Computed values

We ran HSE06 on the (100) face of In2Se5 (I4/m) (film 7.3 angstroms in thickness) and found that its computed lowest direct bandgap is 2.730 eV.
When a 2D form of YTeBr (Pmmn) (1 monolayer) is calculated with HSE06+D3, the computed lowest direct bandgap is 2.334 eV.
When ordered Hg0.2Zn0.8S0.6Se0.4 (Imm2) is calculated with HISS+SOC, the computed lowest direct bandgap is 2.356 eV.
When the (110) face of SrScAgSSe2 (Cmcm) (film 11.5 angstroms in thickness) is calculated with r²SCAN+D3(BJ)-ATM, the computed lowest direct bandgap is 1.729 eV.
When Rh2S3 (Pbcn) is measured, the band gap is 0.8 eV (orthorhombic, thermal gap). We ran HISS on Rh2S3 (Pbcn) and found that its computed lowest direct bandgap is 1.592 eV.
We ran HSE12 on a (001) thin film of ordered Sc0.5Al0.5N (slab thickness ca. 8 Å, Miller indices {100} referred to the underlying cubic lattice) and found that its computed lowest direct bandgap is 2.285 eV.
When the (110) face of VN (I41md) (film 4.7 angstroms in thickness) is calculated with PBEsol (remark: doubtful: the gap is so narrow that the bands may be crossed or inverted), the computed lowest direct bandgap is 0.217 eV.
As measured, Cd0.75Hg0.25Te (alloy, F-43m) has an optical gap of 1.15 eV (film, electrodeposited as x = 0.72, annealed at 300 C with Hg loss, optical absorption). We ran HSE06 on the (11-20) face of ordered Cd0.75Hg0.25Te (P3m1) (film 11.5 angstroms in thickness) and found that its computed lowest direct bandgap is 1.853 eV.
When the (111) face of Cs2CeI6 (Fm-3m) (film 20.3 angstroms in thickness) is calculated with HSEsol, the computed lowest direct bandgap is 1.897 eV.
When a 2D form of ordered As2S1.5Te1.5 (Cm) (1 monolayer) is calculated with LDA, the computed lowest direct bandgap is 1.092 eV.
When Al2MoO6 (P42/mnm) is calculated with HSE06, the computed lowest direct bandgap is 2.323 eV.
When the (11-20) face of Pb4CdS3Se2 (R3m) (film 8.3 angstroms in thickness) is calculated with HISS, the computed lowest direct bandgap is 2.509 eV.